Calculated properties

Formula, Symmetry, System, Functional, Remark, Result
amorphous In-Ga oxide (In:Ga = 1:2), -, "O atom (bonded to 2 In and 2 Ga; to 1 In and 2 Ga without the defect; 3.98 Å from the defect) at an O vacancy with two H 3.5 and 4.1 Å away (charge 0; as two H on metals; the missing O was bonded to 1 In and 2 Ga; the metals nearest to the vacant site are Ga at 2.0 Å, In at 2.0 Å, Ga at 2.3 Å, In at 3.0 Å and In at 3.5 Å)", HSE06 on r²SCAN geometries, such values missed their lab check; a learned potential made the glass, ¹⁷O quadrupolar coupling constant C_Q 3.32 MHz
amorphous In-Ga oxide (In:Ga = 1:1), -, "13 O atoms (those within 4 Å of the defect) at an O vacancy (charge +2; the missing O was bonded to 2 In and 1 Ga; nearest metals In at 2.1 Å, In at 2.7 Å, Ga at 3.0 Å, Ga at 3.0 Å and Ga at 3.2 Å)", r2SCAN, "not checked against measurements; a learned potential made the glass; includes a lasting rearrangement of the glass; without the cell's charged background, about 0.2 eV higher per unit of positive charge", average initial-state O 1s core-level binding energy shift relative to the same atoms in the defect-free structure -0.07 eV
reaction Ni(acac)2* → Ni(acac)* + acac* on Al/Ni-terminated NiAl(110) precovered with 1.2 acac per nm², -, "1.64 nm² cell, acac: acetylacetonate", harmonic transition-state theory on RPBE//rev-vdW-DF2, "the barrier may be far too high, as the path may not begin at the reactant's lowest pose; the path may rise further; only an estimate, as no saddle converged; may be too fast, as any rise to the separated fragments isn't counted; the reactant is unbound in this method, so this means little", log10 of the rate constant of the forward reaction in s⁻¹ at 200 °C 13.0; log10 of the rate constant of the forward reaction in s⁻¹ at 300 °C 13.1; log10 of the rate constant of the forward reaction in s⁻¹ at 400 °C 13.1
reaction Al(CH3)3* → Al(CH3)2* + CH3* on Al-terminated RuAl(100) precovered with 1.9 dmbd per nm², -, "1.61 nm² cell, dmbd: 2,3-dimethylbutadiene", rev-vdW-DF2, this method puts whole depositions too far uphill; the program warned about an electronic state, reaction energy for separately adsorbed reactants and products -0.12 eV
reaction of H3O⁺(aq) with the SiO2 model cluster Si(OH)2F-OSi(OH)3 that hydrolyzes the Si–O bond, -, "2 additional explicit water molecules, 1 M etchant, associative pathway, not the lowest path found", LC-ωPBE-D3(BJ)/SMD//B3LYP-D4, "this method missed its lab check; probably too high, as the hydronium must stay beside the bond", maximum Gibbs energy rise from the reactants or any minimum to a later transition state at 25 °C 82.5 kJ/mol
gas-phase ligand exchange PtH2(MeCp)(CH3) + BH3 → PtH3(MeCp) + BH2CH3, -, -, ωB97M-V//ωB97X-D3(BJ), not checked against measurements, singlet TS enthalpy relative to isolated reactants (T = 298 K) 65.8 kJ/mol
ordered Hf0.5Zr0.5O2, Pc, "nearest-neighbor Sr(Hf)–V(O) pair, polar orthorhombic phase, Hf and Zr in alternate (001) planes, charge 0, on the O site with 2 Hf at 2.04 to 2.13 Å and 1 Zr at 2.17 Å, atom: Sr with 7 O at 2.32 to 2.81 Å, part of the defect", PBEsol ΔSCF on r²SCAN geometries, "such values missed their lab check, which had only other elements", Sr 3d core-level binding energy shift relative to substitutional Sr on the Hf site in charge state -2 1.28 eV
cyclo[C(CH2CH3)(SiH3)CHCHCHCH](ad) → C2H5C5H4(ad) + SiH3(ad) on CoSi2(110) (Co/Si termination), -, -, rev-vdW-DF2, not checked against measurements, reaction energy for separately adsorbed reactants and products -0.65 eV